compound  case  method  remark  result
amorphous HfO$_2$ film surface with an areal OH density of 6.7/nm²  reaction O-H* + HfCp(OMe)3 → O-Hf(OMe)3* + CpH (HfCp(OMe)3 = (cyclopentadienyl)trimethoxohafnium) at a full inhibitor layer of aniline (bound by aniline + OH* → C6H6N* + H2O; 4.2 per nm²), less one molecule per cell,, A = 1.19 nm² per cell  r2SCAN+rVV10  not checked against measurements; one patch of a glass that a learned potential made  ΔE$_{rxn}$ (separated reactants → adsorbed products) -0.75 eV; E(separated products) − E(separated reactants) -0.59 eV
hydroxylated monoclinic ZrO2(-111), with 4.5 bridging OH per nm²  tricarbonyl(cycloheptatriene)molybdenum adsorbed, 1.33 nm² cell  transition-state theory on HSE06-D3(BJ)//r2SCAN+rVV10  not checked against measurements; a lower, reacted state exists; includes a rearrangement of the surface  Arrhenius desorption activation energy of the intact molecule at 250 °C 1.11 eV; common logarithm of k$_{des}$ in s⁻¹ for the molecularly adsorbed species leaving intact at 150 °C 5.4; common logarithm of k$_{des}$ in s⁻¹ for the molecularly adsorbed species leaving intact at 250 °C 7.9; common logarithm of k$_{des}$ in s⁻¹ for the molecularly adsorbed species leaving intact at 350 °C 9.6; common logarithm of k$_{des}$ in s⁻¹ for the molecularly adsorbed species leaving intact at 450 °C 10.8
bare Ru(0001)  reaction C11H19O2* + H2 → Hthd + H* at a full inhibitor layer of 2,2,6,6-tetramethyl-3,5-heptanedione (enol) (bound by Hthd → C11H19O2* + ½ H2; 1.9 per nm²), 1.57 nm² cell  optB88-vdW//r2SCAN+rVV10  r2SCAN+rVV10 missed its lab check on layers' densities and losses; a barrierless path may exist  activation barrier relative to the adsorbed state 0.70 eV; TS energy relative to separated reactants 0.29 eV; largest local barrier along the path, from an on-path minimum 0.75 eV
clean (111) facet of Pt  reaction C4H10O3P* + H2O → BuPO3H2 + OH* at a full inhibitor layer of butylphosphonic acid (bound by BuPO3H2 → PC4H10O3* + ½ H2; 4.8 per nm²), A = 1.67 nm² per cell  RPBE//r2SCAN+rVV10  r2SCAN+rVV10 missed its lab check on layers' densities and losses  ΔE$_{rxn}$ (separated reactants → adsorbed products) 1.08 eV
Si(100)-(2×1) surface with one NH$_2$ and one H per dimer and all NH$_2$ groups aligned on one side of the row  reaction Si-H* + Hf(NEtMe)4 → Si-Hf(NEtMe)3* + HNEtMe (Hf(NEtMe)4 = tetrakis(ethylmethylamido)hafnium), A = 1.18 nm² per cell  ωB97M-V//r2SCAN+rVV10  not checked against measurements  ΔE$_{rxn}$ (separated reactants → adsorbed products) -0.45 eV; E(separated products) − E(separated reactants) 0.02 eV; ΔE, separated reactants → separated products, annealed surface -0.46 eV; energy required to desorb the gaseous product 0.48 eV
clean (111) facet of Ir  reaction C4H9S* → C4H8 + SH* at a full inhibitor layer of butanethiol (bound by BuSH → C4H9S* + ½ H2; 5.7 per nm²), A = 1.59 nm² per cell  transition-state theory on optB88-vdW//r2SCAN+rVV10  r2SCAN+rVV10 missed its lab check on layers' densities and losses; a structure isn't fully relaxed; the loss may only thin the layer; with estimated vibrations  log10 of the net turnover frequency in s⁻¹ at 150 °C, neglecting competing reactions -4.5; log10 of the net turnover frequency in s⁻¹ at 250 °C, neglecting competing reactions -1.1; log10 of the net turnover frequency in s⁻¹ at 350 °C, neglecting competing reactions 1.2; log10 of the net turnover frequency in s⁻¹ at 450 °C, neglecting competing reactions 2.8
methylated a-SiO$_2$ (SiOCH model) with 2.8 Si-CH$_3$ and 1.4 OH per nm²  reaction C2H3O2* + HCl → AcOH + Cl* at a full inhibitor layer of acetic acid (bound by AcOH + OH* → C2H3O2* + H2O; 0.7 per nm²), 1.45 nm² slab cell, gas phase at 10 Pa  transition-state theory on optB88-vdW//r2SCAN+rVV10  r2SCAN+rVV10 missed its lab check on layers' densities and losses; a higher saddle may lie on the way; one patch of a glass that a learned potential made; the saddle covers only part of the step; the slab may have a lower form  E$_a$(from adsorbed state, 250 °C) in the Arrhenius rate law 0.74 eV; log10 of the surface reaction rate constant relative to the adsorbed state, k in s⁻¹, T = 250 °C 3.4; log10 of the rate constant of the reverse reaction in s⁻¹ at 250 °C 4.6; base-10 logarithm of the reactive sticking coefficient, 250 °C -8.0
bare TiN(100) surface  reaction C4H10N* + H2 → BuNH2 + H* at a full inhibitor layer of butylamine (bound by BuNH2 → C4H10N* + ½ H2; 5.6 per nm²), 1.78 nm² slab cell, gas phase at 10 Pa  transition-state theory on r2SCAN+rVV10  this method missed its lab check on layers' densities and losses; with estimated vibrations  log10(ν / s⁻¹) of the reaction out of the adsorbed state at 250 °C 12.1; log10 of the surface reaction rate constant relative to the adsorbed state, k in s⁻¹, T = 250 °C 9.7
clean (110) facet of W  reaction MoCp2H2 → C10H11Mo* + H* (by C-H scission; MoCp2H2 = bis(cyclopentadienyl)dihydridomolybdenum) at a full inhibitor layer of bis(dimethylamino)dimethylsilane (bound by SiMe2(NMe2)2 → SiC4H12N* + C2H6N*; 1.3 per nm²), 1.48 nm² slab cell, gas phase at 10 Pa  transition-state theory on optB88-vdW//r2SCAN+rVV10  not checked against measurements; an unconfirmed saddle; assumes that the H is carried off; other bonds change too; the inhibitors move aside, over an unknown barrier; the top may be a constrained point on the way into the layer; with estimated vibrations  log10 of the net turnover frequency in s⁻¹ at 150 °C, neglecting competing reactions -4.6; log10 of the net turnover frequency in s⁻¹ at 250 °C, neglecting competing reactions -3.9; log10 of the net turnover frequency in s⁻¹ at 350 °C, neglecting competing reactions -3.4
amorphous MoO$_3$ with an OH density of 4.1 nm⁻², as a model of native Mo oxide  reaction Ru(tmm)(CO)3 → Ru(tmm)(CO)2* + CO (Ru(tmm)(CO)3 = tricarbonyl(trimethylenemethane)ruthenium) at a full inhibitor layer of butanethiol (bound by BuSH + OH* → C4H9S* + H2O; 4.1 per nm²), 1.46 nm² slab cell, gas phase at 10 Pa  transition-state theory on optB88-vdW//r2SCAN+rVV10  not checked against measurements; an unconfirmed saddle; one patch of a glass that a learned potential made; with estimated vibrations  log10 of the surface reaction rate constant relative to the adsorbed state, k in s⁻¹, T = 250 °C -11.6
amorphous Ta$_2$O$_5$ surface of 4.7 OH/nm² carrying the O-MoOCl$_3$* product of the MoOCl$_4$ step O-H* + MoOCl$_4$ → O-MoOCl$_3$* + HCl  H2 adsorbed, 1.27 nm² slab cell, gas phase at 10 Pa  transition-state theory on rev-vdW-DF2//r2SCAN+rVV10  not checked against measurements; one patch of a glass that a learned potential made; the precursor's own reaction is doubtful; the slab has a lower form  log10 θ$_{eq}$ of the intact molecule at 250 °C, neglecting reactions -7.8
native cobalt oxide, modelled as wurtzite CoO(0001) with 5.7 bridging OH/nm²  reaction O-H* + SiMe2(NMe2)2 → O-SiMe2(NMe2)* + HNMe2 (SiMe2(NMe2)2 = bis(dimethylamino)dimethylsilane), 1.40 nm² slab cell, gas phase at 10 Pa  transition-state theory on r2SCAN+rVV10  this method missed its lab check on sticking probabilities; a lower path may exist; includes a rearrangement of the surface; with estimated vibrations  log10 of the net turnover frequency in s⁻¹ at 150 °C, neglecting competing reactions -4.3; log10 of the net turnover frequency in s⁻¹ at 250 °C, neglecting competing reactions -4.1; log10 of the net turnover frequency in s⁻¹ at 350 °C, neglecting competing reactions -3.9; log10 of the net turnover frequency in s⁻¹ at 450 °C, neglecting competing reactions -3.7
Si-OH/Ge-H-terminated Si$_{0.5}$Ge$_{0.5}$(100), every dimer having OH on its Si and H on its Ge, on alternate sides of the row  reaction O-H* + MoF6 → O-MoF5* + HF, A = 1.22 nm² per cell  rev-vdW-DF2//r2SCAN+rVV10  r2SCAN+rVV10 missed its lab check on barriers; one random arrangement of the alloy  TS energy relative to separated reactants -0.29 eV
clean (110) facet of Mo  reaction Mo(CO)6 → Mo(CO)5* + CO* at a full inhibitor layer of N,N-dimethylaniline (bound by PhNMe2 → C8H10N* + ½ H2; 2.0 per nm²), 1.54 nm² slab cell, gas phase at 10 Pa  transition-state theory on r2SCAN+rVV10  not checked against measurements; from a constrained structure, not a true saddle; other bonds change too; with estimated vibrations  log10 of the rate constant of the reverse reaction in s⁻¹ at 250 °C -7.2
clean Ge(100)-p(2×2) with buckled dimers  reaction Si3H8 → SiH2(SiH3)* + SiH3*, A = 1.28 nm² per cell  r2SCAN+rVV10  not checked against measurements  ΔE$_{rxn}$ (separated reactants → adsorbed products) -2.10 eV
a-Si$_3$N$_4$ surface bearing 4.3 NH$_2$ groups and 4.3 NH groups per nm²  reaction N-H* + Ru(EtCp)2 → N-Ru(EtCp)* + EtCpH (Ru(EtCp)2 = bis(ethylcyclopentadienyl)ruthenium) at a full inhibitor layer of (3-aminopropyl)triethoxysilane (bound by APTES → SiC9H22NO3* + H*; 1.7 per nm²), less one molecule per cell,, 1.16 nm² slab cell, gas phase at 10 Pa  transition-state theory on HSE06-D3(BJ)//r2SCAN+rVV10  not checked against measurements; an unconfirmed saddle; its edge-sharing tetrahedra may be unusually reactive; one patch of a glass that a learned potential made; the slab has a lower form; with estimated vibrations  E$_a$(from adsorbed state, 250 °C) in the Arrhenius rate law 2.63 eV; log10 of the surface reaction rate constant relative to the adsorbed state, k in s⁻¹, T = 250 °C -12.4; log10 of the rate constant of the reverse reaction in s⁻¹ at 250 °C 10.5; base-10 logarithm of the reactive sticking coefficient, 250 °C -19.7
clean (111) facet of Cu  reaction Ru(tmm)(CO)3 → Ru(tmm)(CO)2* + CO* (Ru(tmm)(CO)3 = tricarbonyl(trimethylenemethane)ruthenium) at a full inhibitor layer of 1,3-diisopropylimidazol-2-ylidene (bound by IiPr → IiPr*; 1.3 per nm²), A = 1.48 nm² per cell  optB88-vdW//r2SCAN+rVV10  not checked against measurements; the inhibitors move aside, over an unknown barrier; the top may be a constrained point on the way into the layer  TS energy relative to separated reactants 0.41 eV; increase in TS energy caused by the inhibitor, relative to the uninhibited surface, each at its best site 0.45 eV
bare cubic TaN(100), distorted  reaction MoO2(acac)2 → C10H13MoO6* + H* (by C-H scission, with the H going to the surface's N; MoO2(acac)2 = bis(acetylacetonato)dioxomolybdenum), A = 1.54 nm² per cell  r2SCAN+rVV10  crowded by its periodic images; other bonds change too; the ideal slab's distortion is peculiar to this cell  d$_{TS}$(H–N) of the bond formed in the reaction 1.29 angstrom; d$_{TS}$(C–H) of the bond cleaved in the reaction 1.44 angstrom; lower limit of the transition-state imaginary frequency 1369 1/cm
bare Co(0001)  reaction Ru(acac)2(CO)2 → Ru(acac)2(CO)* + CO* (Ru(acac)2(CO)2 = bis(acetylacetonato)dicarbonylruthenium), 1.47 nm² cell  rev-vdW-DF2//r2SCAN+rVV10  r2SCAN+rVV10 missed its lab check on barriers  TS energy relative to separated reactants -1.10 eV
hydroxylated hexagonal La2O3(0001), with 10.0 OH per nm²  HfCl4 adsorbed on a full inhibitor layer of butanethiol (bound by BuSH + OH* → C4H9S* + H2O; 5.8 per nm²), less one molecule per cell,, 1.20 nm² cell  transition-state theory on HSE06-D3(BJ)//r2SCAN+rVV10  not checked against measurements; the slab has a lower form; the surface has many forms, and lower ones may exist; with estimated vibrations  Arrhenius desorption activation energy of the intact molecule at 250 °C 0.55 eV; common logarithm of k$_{des}$ in s⁻¹ for the molecularly adsorbed species leaving intact at 150 °C 9.9; common logarithm of k$_{des}$ in s⁻¹ for the molecularly adsorbed species leaving intact at 250 °C 11.2; common logarithm of k$_{des}$ in s⁻¹ for the molecularly adsorbed species leaving intact at 350 °C 12.0
Si(100)-(2×1) with Cl-Si-Si-Cl dimers versus OH-terminated amorphous SiO$_2$ (4.1 groups/nm²)  initial uptake of tetrakis(ethylmethylamido)hafnium with no inhibitor, precursor pressure at the surface 10 Pa  transition-state theory on HSE06-D3(BJ)//r2SCAN+rVV10 (no better than guessing on published processes)  r2SCAN+rVV10 missed its lab check on sticking probabilities; first steps on ideal surfaces, not a film's selectivity; one patch of a glass that a learned potential made; the limits are for a further step that takes 1 s or no time; the slab has a lower form; this approach missed its lab check on selectivity; uptake on Cl-terminated Si is rough; uptake on SiO2 may be too high  lower bound for the base-10 logarithm of the ratio of uptake rates on Cl-passivated Si versus SiO$_2$ at 150 °C -40.7; lower bound for the base-10 logarithm of the ratio of uptake rates on Cl-passivated Si versus SiO$_2$ at 250 °C -37.4; lower bound for the base-10 logarithm of the ratio of uptake rates on Cl-passivated Si versus SiO$_2$ at 350 °C -35.2; upper-bound log10 relative uptake rate on Cl-passivated Si with respect to SiO$_2$ at 150 °C -17.7; upper-bound log10 relative uptake rate on Cl-passivated Si with respect to SiO$_2$ at 250 °C -16.1; upper-bound log10 relative uptake rate on Cl-passivated Si with respect to SiO$_2$ at 350 °C -14.9